First-principles data

When F on O's site next to W on Hf's site in HfZrO4 (Pc) (polar orthorhombic phase, Hf and Zr in alternate (001) planes, charge 0, spin 3/2, on the O site with 2 Hf and 1 Zr at a mean 2.11 Å, about C1 symmetry, nucleus: F with 1 W at 2.20 Å, 1 Zr at 2.28 Å, 1 Hf at 2.32 Å and 1 O at 2.52 Å, part of the defect, 2.2 Å from the atom with the most spin) is calculated with PBEsol on HSE06 geometries (remark: in a test radical the isotropic part was over 25% off the all-electron value), the isotropic ¹⁹F hyperfine coupling a is 15.7 MHz and the axial ¹⁹F hyperfine coupling b (A∥ = a + 2b) is 9.32 MHz.
When the Nb$_{\mathrm{Hf}}$-F$_{\mathrm{i}}$ complex in monoclinic hafnium oxide (charge +1, spin 1/2, about C1 symmetry, nucleus: F with 2 O at 2.09 to 2.34 Å and 3 Hf at 2.23 to 2.42 Å, part of the defect, 2.09 Å from the atom with the most spin) is calculated with HSE06 hybrid DFT (remark: in a test radical the isotropic part was over 25% off the all-electron value), the isotropic ¹⁹F hyperfine coupling a is 318 MHz and the axial ¹⁹F hyperfine coupling b (A∥ = a + 2b) is 181 MHz.
When the F$_{\mathrm{O}}$-Sc$_{\mathrm{Mg}}$ complex in rocksalt magnesium oxide (charge +1, spin 1/2, about C2v symmetry, nucleus: F with 5 Mg at 2.08 to 2.24 Å and 1 Sc at 2.26 Å, part of the defect, 2.26 Å from the atom with the most spin) is calculated with HSE06 hybrid DFT (remark: in a test radical the isotropic part was over 25% off the all-electron value), the isotropic ¹⁹F hyperfine coupling a is 8.06 MHz and the axial ¹⁹F hyperfine coupling b (A∥ = a + 2b) is 31.4 MHz.
We ran r2SCAN on HSE06 geometries on F on O's site next to a vacancy of O in ZrSiO4 (I41/amd) (charge 0, spin 1/2, about Cs symmetry, nucleus: F with 2 Zr at 2.09 to 2.28 Å and 1 Si at 2.33 Å, part of the defect, 2.33 Å from the atom with the most spin) (remark: this charge is never the stable one; in a test radical the isotropic part was over 25% off the all-electron value) and found that its isotropic ¹⁹F hyperfine coupling a is 404 MHz and its axial ¹⁹F hyperfine coupling b (A∥ = a + 2b) is 46.6 MHz.
We ran DD-PBE0 on HSE06 geometries on the F$_{\mathrm{O}}$-Zn$_{\mathrm{Ga}}$ complex in beta-gallium oxide (charge +1, spin 1/2, on the Ga site with 4 O at a mean 1.84 Å and the O site with 3 Ga at a mean 1.91 Å, about C1 symmetry, nucleus: F with 1 Zn at 2.02 Å and 2 Ga at 2.07 to 2.10 Å, part of the defect, 3.1 Å from the atom with the most spin) and found that its isotropic ¹⁹F hyperfine coupling a is -3.91 MHz, its axial ¹⁹F hyperfine coupling b (A∥ = a + 2b) is 3.44 MHz and its net spin on the atom (in its Voronoi cell) is 0.000 electrons.
We ran PBEsol on HSE06 geometries on the F$_{\mathrm{O}}$-Zn$_{\mathrm{Al}}$ complex in alpha-alumina (R$\bar{3}$c) (charge +1, spin 1/2, about C1 symmetry, nucleus: F with 2 Al at 1.89 to 1.96 Å, part of the defect, 2.72 Å from the atom with the most spin) (remark: in a test radical the isotropic part was over 25% off the all-electron value) and found that its isotropic ¹⁹F hyperfine coupling a is -13.5 MHz and its axial ¹⁹F hyperfine coupling b (A∥ = a + 2b) is 0.95 MHz.
When the In$_{\mathrm{Ga}}$-F$_{\mathrm{i}}$ complex in wurtzite gallium nitride (P6$_3$mc) (charge 0, spin 1/2, about C1 symmetry, nucleus: F with 2 Ga at 1.86 to 2.01 Å, part of the defect, 2.19 Å from the atom with the most spin) is calculated with DD-PBE0 on HSE06 geometries (remark: this charge is never the stable one), the isotropic ¹⁹F hyperfine coupling a is 259 MHz, the axial ¹⁹F hyperfine coupling b (A∥ = a + 2b) is 137 MHz and the net spin on the atom (in its Voronoi cell) is 0.070 electrons.
We ran DD-PBE0 on HSE06 geometries on the Cl$_{\mathrm{O}}$-F$_{\mathrm{O}}$ complex in monoclinic zirconia (P2$_1$/c) (charge +1, spin 1/2, on the O site with 3 Zr at a mean 2.09 Å and the O site with 3 Zr at a mean 2.09 Å, about C1 symmetry, nucleus: F with 3 Zr at 2.17 to 2.30 Å, part of the defect, 2.3 Å from the atom with the most spin) and found that its isotropic ¹⁹F hyperfine coupling a is 7.53 MHz, its axial ¹⁹F hyperfine coupling b (A∥ = a + 2b) is 16.6 MHz and its net spin on the atom (in its Voronoi cell) is 0.038 electrons.